Calculated properties

With r²SCAN+rVV10, we obtain for AlZn2Cu(100) (space group #59) (4.3 Å thick film) a surface energy per unit area of 0.92 J/m^2.
Calculations on NiV (space group #51) with N12 yield a magnetization M of 0.00 Bohr magnetons per atom.